Within rev-vdW-DF2, N in place of one Ti atom 2.2 Å below the Ti(0001) surface (N relaxes off the site) (remark: magnetic, but relaxed without spin; metastable, as a structure with a displaced host atom lies over 1 eV lower) is found to have a height of N above the clean surface's top atoms of -1.34 Å, a displacement of N from the lattice site of 1.26 Å, a distance from N to the nearest Ti of 2.00 Å, a Bader charge of N of -1.69 e and a largest displacement of a host atom of 0.81 Å.
a single N-for-Rh substitution 0.2 Å under the mixed Al–Rh termination of RhAl(110) (structural relaxation displaces nitrogen from the site) was studied in rev-vdW-DF2 (remark: metastable, as the impurity lies lower away from the site), where its height of N above the clean surface's top atoms equals 0.02 Å, its displacement of N from the lattice site equals 1.32 Å, its distance from N to the nearest Al equals 1.94 Å, its distance from N to the nearest Rh equals 2.06 Å, its Bader charge of N equals -1.89 e and its largest displacement of a host atom equals 0.38 Å.
a single N-for-Ir substitution 2.3 Å under the mixed Al–Ir termination of IrAl(110) (structural relaxation displaces nitrogen from the site) was studied in rev-vdW-DF2, where its height of N above the clean surface's top atoms equals -3.09 Å, its displacement of N from the lattice site equals 1.12 Å, its distance from N to the nearest Al equals 1.96 Å, its distance from N to the nearest Ir equals 2.11 Å, its Bader charge of N equals -2.01 e and its largest displacement of a host atom equals 0.25 Å.
interstitially dissolved nitrogen just under the stepped (321) face of molybdenum (1.8 N/nm², most stable site at a depth of 2.15–4.3 Å) was studied in rev-vdW-DF2, where its height of N above the clean surface's top atoms equals -5.20 Å, its distance from N to the nearest Mo equals 1.95 Å and its Bader charge of N equals -1.44 e.
one N atom replacing one Si atom 0.4 Å under the Si-terminated (10$\bar{1}$2) face of NbSi$_{2}$ (structural relaxation displaces nitrogen from the site) was studied in rev-vdW-DF2, where its height of N above the clean surface's top atoms equals -0.19 Å, its displacement of N from the lattice site equals 1.53 Å, its distance from N to the nearest Nb equals 1.91 Å, its Bader charge of N equals -1.12 e and its largest displacement of a host atom equals 0.20 Å.
subsurface interstitial N under the Ni/Si-terminated NiSi(111) surface (axes b < a < c, the most weakly bound atom of an adsorbed layer of 10.4 N atoms/nm² (8 per cell), with the others left on the surface, most stable site up to 2.15 Å deep) was studied in rev-vdW-DF2 (remark: a whole plane shifted sideways, so it may depend on the slab's size; metastable, as a structure with a displaced host atom lies lower), where its height of N above the clean surface's top atoms equals -1.25 Å, its distance from N to the nearest Si equals 1.78 Å, its distance from N to the nearest Ni equals 1.92 Å, its distance from N to the nearest other N of the layer equals 2.63 Å and its Bader charge of N equals -1.77 e.
Within rev-vdW-DF2, the TS geometry for migration of atomic nitrogen into W(110) (most weakly bound N adatom at a coverage of 5.3 atoms/nm² (3 per cell), the rest remaining adsorbed, between its most stable surface site and its most stable subsurface site within 2.15 Å of the surface) is found to have a height of N above the clean surface's top atoms of -0.16 Å, a distance from N to the nearest W of 1.94 Å, a distance from N to the nearest other N of the layer of 2.70 Å and a Bader charge of N of -1.39 e.
N in place of one Si atom in the top plane of the Si-terminated hexagonal MoSi2(10-11) surface (structural relaxation displaces nitrogen from the site) was studied in rev-vdW-DF2, where its height of N above the clean surface's top atoms equals -0.35 Å, its displacement of N from the lattice site equals 1.59 Å, its distance from N to the nearest Si equals 1.80 Å, its distance from N to the nearest Mo equals 2.09 Å, its Bader charge of N equals -1.86 e and its largest displacement of a host atom equals 0.37 Å.
one N atom replacing one Si atom 1.5 Å under the Si-terminated (011) face of IrSi (lattice constants ordered b < a < c, nitrogen displaced from the site upon relaxation) was studied in rev-vdW-DF2, where its height of N above the clean surface's top atoms equals 0.38 Å, its displacement of N from the lattice site equals 2.01 Å, its distance from N to the nearest Si equals 1.73 Å, its distance from N to the nearest Ir equals 2.01 Å, its Bader charge of N equals -1.26 e and its largest displacement of a host atom equals 1.18 Å.
Within rev-vdW-DF2, the TS geometry for migration of atomic nitrogen into Ir(111) (the most weakly bound atom of an adsorbed layer of 10.3 N atoms/nm² (6 per cell), with the others left on the surface, between its most stable site up to 2.15 Å deep and that 2.15 to 4.3 Å deep) is found to have a height of N above the clean surface's top atoms of -2.21 Å, a distance from N to the nearest Ir of 1.83 Å, a distance from N to the nearest other N of the layer of 4.27 Å and a Bader charge of N of -0.75 e.
the transition state for diffusion of N into the Si-terminated TaSi2(10-12) surface (1.0 N atoms/nm², between its most stable site up to 2.15 Å deep and that 2.15 to 4.3 Å deep) was studied in rev-vdW-DF2 (remark: the saddle leads to a state with a displaced host atom), where its height of N above the clean surface's top atoms equals -1.78 Å, its distance from N to the nearest Si equals 1.81 Å, its distance from N to the nearest Ta equals 2.06 Å and its Bader charge of N equals -1.67 e.
Within rev-vdW-DF2, nitrogen interstitial in the subsurface region of RuAl(100) (Al-terminated) (N coverage 5.6 atoms/nm² (4 per cell), most weakly bound atom at its most stable subsurface site within 2.15 Å of the surface, the rest staying adsorbed) (remark: metastable, as a structure with another adatom moved lies lower) is found to have a height of N above the clean surface's top atoms of -1.25 Å, a distance from N to the nearest Al of 1.84 Å, a distance from N to the nearest Ru of 2.08 Å, a distance from N to the nearest other N of the layer of 2.52 Å and a Bader charge of N of -1.57 e.
Within rev-vdW-DF2, subsurface nitrogen occupying an interstitial position in Rh(110) (1.6 × 10¹⁴ N atoms/cm², most stable position down to a depth of 2.15 Å) is found to have a height of N above the clean surface's top atoms of -0.64 Å, a distance from N to the nearest Rh of 1.83 Å and a Bader charge of N of -0.71 e.
Within rev-vdW-DF2, N in place of one Ti atom 4.2 Å below the TiN(100) surface (structural relaxation displaces nitrogen from the site) (remark: run without spin, though it may be magnetic) is found to have a height of N above the clean surface's top atoms of -2.95 Å, a displacement of N from the lattice site of 1.30 Å, a distance from N to the nearest N of 1.36 Å, a Bader charge of N of -0.73 e and a largest displacement of a host atom of 0.55 Å.